## Ti<sub>7</sub>VS<sub>24</sub> (space group Cm)
r²SCAN+rVV10 results
density: 3.25 g/cm³
energy above competing phases: 2 meV/atom
cohesive energy: 4.63 eV/atom

## In<sub>6</sub>Se<sub>3</sub>S<sub>2</sub> (space group R-3m), neutral Se vacancy, at the Se-rich extreme
r²SCAN+rVV10 results
defect formation energy: 1.6 eV

## PdSeO3 (space group P21/m)
r²SCAN+rVV10 results
shear modulus: 14 GPa
Young's modulus: 36 GPa

## ZrTa<sub>3</sub>C<sub>4</sub> (space group R-3m)
r²SCAN results
energy of formation: -0.8 eV per atom

## BaLu<sub>2</sub>O<sub>4</sub> (space group Cmcm), neutral Lu vacancy, at the Lu-rich extreme
r²SCAN results
defect formation energy: 12.3 eV

## Ca3SnN (space group Pm-3m)
r²SCAN results
remark: another defect is cheaper
energy of the cheapest swap of two unlike atoms: 3.40 eV

## SrPd<sub>3</sub>In<sub>2</sub> (space group P6/mmm), (30-31) surface
r²SCAN results
surface energy: 1.1 J/m²

## Ruddlesden–Popper Ba<sub>3</sub>Zr<sub>2</sub>O<sub>7</sub>, Cl interstitial defect
r²SCAN results
change of the cell's net moment with one Cl atom added: 1 μB